{"formula": "ZnMgLi₂N₂", "sg": "R3m", "xc": "r2SCAN+rVV10 with independent particles and HSE06's gap, at 589 nm", "birefringence Δn at 589 nm for a photon energy below the direct gap": 0.014, "refractive index at 589 nm (for photon energies below the direct gap)": 2.32}
{"formula": "ScAgS₂", "sg": "Pnma", "xc": "r2SCAN with independent particles and HSE06's gap, at 589 nm", "birefringence Δn at 589 nm for a photon energy below the direct gap": 0.114, "refractive index at 589 nm (for photon energies below the direct gap)": 2.94}
{"formula": "barium disulfide", "sg": "I4/mcm", "xc": "r2SCAN+rVV10 with independent particles and HSE06's gap, at 589 nm", "birefringence Δn at 589 nm for a photon energy below the direct gap": 0.197, "refractive index at 589 nm (for photon energies below the direct gap)": 2.34}
{"formula": "Li2Ge3ON4", "sg": "Pca21", "xc": "r2SCAN+rVV10 with independent particles and HSE06's gap, at 589 nm", "birefringence Δn at 589 nm for a photon energy below the direct gap": 0.025, "refractive index at 589 nm (for photon energies below the direct gap)": 2.08}
{"formula": "Sn₃SiS₂F₆", "sg": "P31m", "xc": "r2SCAN+rVV10 with independent particles and HSE06's gap, at 589 nm", "birefringence Δn at 589 nm for a photon energy below the direct gap": 0.217, "refractive index at 589 nm (for photon energies below the direct gap)": 2.58}
{"formula": "PtCs₂S₂", "sg": "Immm", "xc": "r2SCAN+rVV10 with independent particles and HSE06's gap, at 589 nm", "birefringence Δn at 589 nm for a photon energy below the direct gap": 0.667, "refractive index at 589 nm (for photon energies below the direct gap)": 2.47}
{"formula": "BaSi₂Se₅", "sg": "Fd3̄m", "xc": "r2SCAN+rVV10 with independent particles and HSE06's gap, at 589 nm", "birefringence Δn at 589 nm for a photon energy below the direct gap": 0.000}
{"formula": "CdYRbSe₃", "sg": "Cmcm", "xc": "r2SCAN with independent particles and HSE06's gap, at 589 nm", "birefringence Δn at 589 nm for a photon energy below the direct gap": 0.164, "refractive index at 589 nm (for photon energies below the direct gap)": 2.44}
{"formula": "K₃Nb₃O₁₂B₂", "sg": "P31m", "xc": "r2SCAN with independent particles and HSE06's gap, at 589 nm", "birefringence Δn at 589 nm for a photon energy below the direct gap": 0.001, "refractive index at 589 nm (for photon energies below the direct gap)": 2.03}
{"formula": "AlPSe₄", "sg": "I222", "xc": "r2SCAN+rVV10 with independent particles and HSE06's gap, at 589 nm", "birefringence Δn at 589 nm for a photon energy below the direct gap": 0.243, "refractive index at 589 nm (for photon energies below the direct gap)": 2.45}
{"formula": "trigonal cesium antimony chloride", "sg": "P3̄m1", "xc": "r2SCAN+rVV10 with independent particles and HSE06's gap, at 589 nm", "birefringence Δn at 589 nm for a photon energy below the direct gap": 0.012, "refractive index at 589 nm (for photon energies below the direct gap)": 2.12}
{"formula": "Ti₂O₆Te", "sg": "P31m", "xc": "r2SCAN with independent particles and HSE06's gap, at 589 nm", "birefringence Δn at 589 nm for a photon energy below the direct gap": 0.274, "refractive index at 589 nm (for photon energies below the direct gap)": 2.33}
{"formula": "BeBaS₂", "sg": "I4̄m2", "xc": "r2SCAN+rVV10 with independent particles and HSE06's gap, at 589 nm", "birefringence Δn at 589 nm for a photon energy below the direct gap": 0.049, "refractive index at 589 nm (for photon energies below the direct gap)": 2.50}
{"formula": "NbTaRb₂N₄", "sg": "I4̄", "xc": "r2SCAN+rVV10 with independent particles and HSE06's gap, at 589 nm", "birefringence Δn at 589 nm for a photon energy below the direct gap": 0.002, "refractive index at 589 nm (for photon energies below the direct gap)": 2.48}
{"formula": "Ge2Cl3F", "sg": "Cm", "xc": "r2SCAN+rVV10 with independent particles and HSE06's gap, at 589 nm", "birefringence Δn at 589 nm for a photon energy below the direct gap": 2.150, "refractive index at 589 nm (for photon energies below the direct gap)": 2.76}
{"formula": "delafossite copper gallium oxide", "xc": "r2SCAN+rVV10 with independent particles and HSE06's gap, at 589 nm", "birefringence Δn at 589 nm for a photon energy below the direct gap": 0.284, "refractive index at 589 nm (for photon energies below the direct gap)": 2.22}
{"formula": "Ti₂Ga₅CuO₁₂", "sg": "Pbam", "xc": "r2SCAN with independent particles and HSE06's gap, at 589 nm", "birefringence Δn at 589 nm for a photon energy below the direct gap": 0.138, "refractive index at 589 nm (for photon energies below the direct gap)": 2.14}
{"formula": "Sr₄LiB₃N₆", "sg": "Im3̄m", "xc": "r2SCAN with independent particles and HSE06's gap, at 589 nm", "birefringence Δn at 589 nm for a photon energy below the direct gap": 0.000, "refractive index at 589 nm (for photon energies below the direct gap)": 2.03}
{"formula": "titanyl sulfate", "sg": "Pnma", "xc": "r2SCAN with independent particles and HSE06's gap, at 589 nm", "birefringence Δn at 589 nm for a photon energy below the direct gap": 0.161, "refractive index at 589 nm (for photon energies below the direct gap)": 1.92}
{"formula": "β-tetraphosphorus pentasulfide", "xc": "r2SCAN+rVV10 with independent particles and HSE06's gap, at 589 nm", "birefringence Δn at 589 nm for a photon energy below the direct gap": 0.268, "refractive index at 589 nm (for photon energies below the direct gap)": 2.64}
{"formula": "HgBaO₂", "sg": "R3̄m", "xc": "r2SCAN+rVV10 with independent particles and HSE06's gap, at 589 nm", "birefringence Δn at 589 nm for a photon energy below the direct gap": 0.324, "refractive index at 589 nm (for photon energies below the direct gap)": 1.95}
{"formula": "vacancy-ordered double perovskite Cs2SnCl6", "sg": "Fm-3m", "xc": "r2SCAN+rVV10 with independent particles and HSE06's gap, at 589 nm", "birefringence Δn at 589 nm for a photon energy below the direct gap": 0.000, "refractive index at 589 nm (for photon energies below the direct gap)": 1.77}
{"formula": "tetragonal barium tetrafluorostannate", "xc": "r2SCAN with independent particles and HSE06's gap, at 589 nm", "birefringence Δn at 589 nm for a photon energy below the direct gap": 0.081, "refractive index at 589 nm (for photon energies below the direct gap)": 1.78}
{"formula": "Hg₃SiS₂F₆", "sg": "P3̄m1", "xc": "r2SCAN+rVV10 with independent particles and HSE06's gap, at 589 nm", "birefringence Δn at 589 nm for a photon energy below the direct gap": 0.178, "refractive index at 589 nm (for photon energies below the direct gap)": 2.01}
{"formula": "ilmenite-type SnTiO₃", "sg": "R3̄", "xc": "r2SCAN+rVV10 with independent particles and HSE06's gap, at 589 nm", "birefringence Δn at 589 nm for a photon energy below the direct gap": 0.198, "refractive index at 589 nm (for photon energies below the direct gap)": 2.52}
{"formula": "Hg₂Ge₂O₅", "sg": "C2", "xc": "r2SCAN with independent particles and HSE06's gap, at 589 nm", "birefringence Δn at 589 nm for a photon energy below the direct gap": 0.406, "refractive index at 589 nm (for photon energies below the direct gap)": 2.03}
{"formula": "Rb2O2", "sg": "Immm", "xc": "r2SCAN+rVV10 with independent particles and HSE06's gap, at 589 nm", "birefringence Δn at 589 nm for a photon energy below the direct gap": 0.132, "refractive index at 589 nm (for photon energies below the direct gap)": 1.64}
{"formula": "Ti₃O₃N₂", "sg": "Cmcm", "xc": "r2SCAN with independent particles and HSE06's gap, at 589 nm", "birefringence Δn at 589 nm for a photon energy below the direct gap": 0.409, "refractive index at 589 nm (for photon energies below the direct gap)": 2.81}
{"formula": "HgBaS₂", "sg": "R3̄m", "xc": "r2SCAN+rVV10 with independent particles and HSE06's gap, at 589 nm", "birefringence Δn at 589 nm for a photon energy below the direct gap": 0.506, "refractive index at 589 nm (for photon energies below the direct gap)": 2.06}
{"formula": "cadmium metaarsenate", "sg": "P3̄1m", "xc": "r2SCAN with independent particles and HSE06's gap, at 589 nm", "birefringence Δn at 589 nm for a photon energy below the direct gap": 0.052, "refractive index at 589 nm (for photon energies below the direct gap)": 1.92}
{"formula": "SnNbCl7", "sg": "Cm", "xc": "r2SCAN+rVV10 with independent particles and HSE06's gap, at 589 nm", "birefringence Δn at 589 nm for a photon energy below the direct gap": 0.133, "refractive index at 589 nm (for photon energies below the direct gap)": 2.31}
{"formula": "tristrontium aluminate", "sg": "I4/mmm", "xc": "r2SCAN with independent particles and HSE06's gap, at 589 nm", "birefringence Δn at 589 nm for a photon energy below the direct gap": 0.026, "refractive index at 589 nm (for photon energies below the direct gap)": 1.82}